formula, symmetry, system, functional, remark, result
Zn2Cu2Sr3As4, P-3m1, ε_biax = +2.4% in the (0001) plane, HSE06 hybrid DFT, doubtful, computed min. direct gap 0.383 eV
NiFe2W, P4/mmm, -, DFT (PBEsol), -, cell length a 3.609 angstrom; c-axis lattice parameter 3.517 angstrom; mass density 12.84 g/cm^3; avg. NN distance r_NN 2.519 angstrom; minimum first-shell coordination distance d_min of Fe 2.519 angstrom; maximum distance from Fe to its first-shell neighbors 2.552 angstrom
Zn2K2Rb2SiGe, Cm, Cm atomic arrangement with 50% mixed pairs, r2SCAN meta-GGA, -, relative energy vs. Amm2 ordering 0.015 meV per atom
MnTaTi2, I4/mmm, -, r2SCAN meta-GGA, -, mean density of states in a window of roughly ±0.2 eV centred on E_F 1.120 states/eV per atom